Computed values

Formula, Case, Theory, Remark, Result
the gas-phase ligand exchange MoCl5 + SiH(CH3)3 → MoHCl4 + SiCl(CH3)3, -, r2SCAN-D4//ωB97X-D3(BJ), not checked against measurements, reaction enthalpy at 298 K -45.9 kJ/mol
gas-phase ligand exchange MoO2Br2 + Al(N(CH3)2)3 → MoO2(N(CH3)2)Br + Al(N(CH3)2)2Br, -, PBE0-D3(BJ)//ωB97X-D3(BJ), not checked against measurements, reaction enthalpy at 298 K -71.4 kJ/mol
the gas-phase ligand exchange Si(CH3)3(N(CH3)2) + Al(CH3)3 → Si(CH3)4 + Al(N(CH3)2)(CH3)2, -, PBE0-D3(BJ)//ωB97X-D3(BJ), not checked against measurements, reaction enthalpy at 298 K -42.8 kJ/mol
the gas-phase reaction Ti(OiPr)4 + HF → TiF(OiPr)3 + iPrOH, -, ωB97M-V//PBE0-D3(BJ), not checked against measurements, reaction enthalpy at 298 K -43.9 kJ/mol; Gibbs energy of reaction at 298 K and 1 bar -53 kJ/mol; Gibbs energy of reaction at 500 K and 1 bar -62 kJ/mol; Gibbs energy of reaction at 700 K and 1 bar -71 kJ/mol
the gas-phase reaction GeCl3(OEt) → GeCl3(OH) + C2H4, -, CCSD(T)//PBE0-D3(BJ), not checked against measurements, reaction enthalpy at 298 K 59.0 kJ/mol
gas-phase reaction Mg(OMe)2 → MgH(OMe) + HCHO, -, ωB97M(2)//PBE0-D3(BJ), not checked against measurements, reaction enthalpy at 298 K 185.0 kJ/mol
metathesis reaction NbF5 + AlI3 → NbF4I + AlFI2 in the gas phase, -, PBE0-D3(BJ)//ωB97X-D3(BJ), not checked against measurements, reaction enthalpy at 298 K 12.8 kJ/mol
gas-phase reaction Al(OMe)3 + H2S → Al(OMe)2(SH) + MeOH, -, ωB97M-V//PBE0-D3(BJ), not checked against measurements, reaction enthalpy at 298 K 22.6 kJ/mol; Gibbs energy of reaction at 298 K and 1 bar 17 kJ/mol; Gibbs energy of reaction at 500 K and 1 bar 12 kJ/mol; Gibbs energy of reaction at 700 K and 1 bar 6 kJ/mol
gas-phase reaction BH2(tBu) → BH3 + Me2C=CH2, -, ωB97M(2)//PBE0-D3(BJ), not checked against measurements, reaction enthalpy at 298 K 114.6 kJ/mol
gas-phase reaction RhCp(chd) + H2 → RhH(chd) + CpH, "chd: 1,3-cyclohexadiene", ωB97M(2)//PBE0-D3(BJ), not checked against measurements, reaction enthalpy at 298 K 270.9 kJ/mol
gas-phase reaction SiH3OCH(CH2N(CH3)2)(CH3) → CH3N(CH3)CH2C(CH3)O + SiH4, -, CCSD(T)//PBE0-D3(BJ), not checked against measurements, reaction enthalpy at 298 K 148.2 kJ/mol
gas-phase reaction AsH2(hmds) → AsH + SiMe3(NHSiMe3), hmds: bis(trimethylsilyl)amido, ωB97M-V//PBE0-D3(BJ), not checked against measurements, reaction enthalpy at 298 K 116.6 kJ/mol; Gibbs energy of reaction at 298 K and 1 bar 67 kJ/mol; Gibbs energy of reaction at 500 K and 1 bar 33 kJ/mol; Gibbs energy of reaction at 700 K and 1 bar 0.0 kJ/mol
the gas-phase ligand exchange NbF5 + Al(N(CH3)2)3 → Nb(N(CH3)2)F4 + Al(N(CH3)2)2F, -, PW6B95-D3(BJ)//ωB97X-D3(BJ), not checked against measurements, reaction enthalpy at 298 K -65.8 kJ/mol
gas-phase reaction La(NiPr2)3 → La(NHiPr)(NiPr2)2 + propene, -, r2SCAN-D4//PBE0-D3(BJ), not checked against measurements, reaction enthalpy at 298 K 81.2 kJ/mol
gas-phase reaction SiH3Cl + NH3 → SiH3(NH2) + HCl, -, PBE0-D3(BJ), -, reaction enthalpy at 298 K 46.3 kJ/mol; reaction entropy at 298 K and 1 bar 8 J/(mol K)
gas-phase reaction Ru(tmm)(CO)2 + Si(CH3)(OSiH3)3 → Ru(Si(OSiH3)3)(CH3)(tmm)(CO)2, second reactant: a molecular model of a methyl; surface modeled: a low-k organosilicate; tmm: trimethylenemethane, r2SCAN-D4//ωB97X-D3(BJ), "not checked against measurements; the pair has a much lower bound form, so the molecule may stay on the site instead", reaction enthalpy at 298 K -12.4 kJ/mol
gas-phase reaction CFCOH → CHF + CO, -, optB88-vdW//PBE0-D3(BJ), not checked against measurements, reaction enthalpy at 298 K 69.1 kJ/mol
metathesis reaction HfF4 + AlCl3 → HfClF3 + AlCl2F in the gas phase, -, r2SCAN-D4//ωB97X-D3(BJ), not checked against measurements, reaction enthalpy at 298 K -2.4 kJ/mol
gas-phase reaction NiCp(NO) → NiCp + NO, -, RPBE//PBE0-D3(BJ), not checked against measurements, reaction enthalpy at 298 K 362.2 kJ/mol
gas-phase silylation Rh(C2H4)2Cp + SiH4 → Rh(C2H4)2(SiH3) + CpH, -, PBE0-D3(BJ)//ωB97X-D3(BJ), not checked against measurements, reaction enthalpy at 298 K 95.8 kJ/mol
gas-phase reaction SiMe2(OMe)2 + H2O → SiMe2(OH)(OMe) + MeOH, -, PBE0-D3(BJ), not checked against measurements, reaction enthalpy at 298 K 3.6 kJ/mol; reaction entropy at 298 K and 1 bar 19 J/(mol K)
gas-phase reaction MoOF4 + SiF(OSiH3)3 → Mo(OSi(OSiH3)3)F5, second reactant: a molecular model of a fluoride; surface modeled: silica, PBE0-D3(BJ)//ωB97X-D3(BJ), not checked against measurements, reaction enthalpy at 298 K 33.0 kJ/mol
the gas-phase ligand exchange WO2Cl2 + SiH3N(CH3)2 → WO2(N(CH3)2)Cl + SiH3Cl, -, r2SCAN-D4//ωB97X-D3(BJ), not checked against measurements, reaction enthalpy at 298 K -32.2 kJ/mol
gas-phase abstraction MoH2Cp2 + NH2 → MoHCp2 + NH3, -, ωB97M-V//ωB97X-D3(BJ), this method missed its lab check on transition metals' reaction enthalpies, reaction enthalpy at 298 K -170.4 kJ/mol; Gibbs energy of reaction at 100 °C and 1 bar -173.3 kJ/mol; Gibbs energy of reaction at 200 °C and 1 bar -173.6 kJ/mol; Gibbs energy of reaction at 300 °C and 1 bar -173.9 kJ/mol; Gibbs energy of reaction at 400 °C and 1 bar -174.0 kJ/mol
gas-phase reaction MoH2Cp2 + cyclo[OSiH2OSiH2OSiH2] → MoH(OSiH2OSiH2OSiH3)Cp2, second reactant: a molecular model of a siloxane ring of three Si; surface modeled: silica, ωB97M-V//ωB97X-D3(BJ), not checked against measurements, reaction enthalpy at 298 K 76.3 kJ/mol; Gibbs energy of reaction at 100 °C and 1 bar 135.1 kJ/mol; Gibbs energy of reaction at 200 °C and 1 bar 151.6 kJ/mol; Gibbs energy of reaction at 300 °C and 1 bar 168.1 kJ/mol; Gibbs energy of reaction at 400 °C and 1 bar 184.5 kJ/mol
gas-phase reaction CH3CH2OH + Si(NH2)4 → NH3 + Si(NH2)3(OCH2CH3), second reactant: a molecular model of an amino group; surface modeled: silicon nitride, PW6B95-D3(BJ)//ωB97X-D3(BJ), not checked against measurements, reaction enthalpy at 298 K -48.4 kJ/mol
gas-phase reaction Al(CH3CH(CH2)CH3)2(N(CH3)2) → Al(CH3CH(CH2)CH3)(CH3CHCH2)(N(CH3)2) + CH3, -, RPBE//PBE0-D3(BJ), not checked against measurements, reaction enthalpy at 298 K 279.8 kJ/mol
silylation channel of the gas-phase YCl3 + SiH4 reaction leading to Y(SiH3)Cl2 + HCl, -, r2SCAN-D4//ωB97X-D3(BJ), not checked against measurements, reaction enthalpy at 298 K 232.0 kJ/mol
gas-phase reaction Al(CH3CH(CH3)O)(N(CH3)2)2 → Al(CH3CH(CH3)O)(N(CH3)2) + N(CH3)2, -, rev-vdW-DF2//PBE0-D3(BJ), not checked against measurements, reaction enthalpy at 298 K 351.8 kJ/mol
gas-phase reaction Y(OtBu)3 + NH3 → Y(NH2)(OtBu)2 + tBuOH, -, r2SCAN-D4//PBE0-D3(BJ), not checked against measurements, reaction enthalpy at 298 K 81.8 kJ/mol
gas-phase reaction IrF3 → IrF2 + F, -, rev-vdW-DF2//PBE0-D3(BJ), not checked against measurements, reaction enthalpy at 298 K 362.4 kJ/mol
gas-phase reaction W(NEt2)6 → WH(NEt2)5 + EtN=CHMe, -, ωB97M-V//PBE0-D3(BJ), not checked against measurements, reaction enthalpy at 298 K 84.3 kJ/mol; Gibbs energy of reaction at 298 K and 1 bar 13 kJ/mol; Gibbs energy of reaction at 500 K and 1 bar -36 kJ/mol; Gibbs energy of reaction at 700 K and 1 bar -84 kJ/mol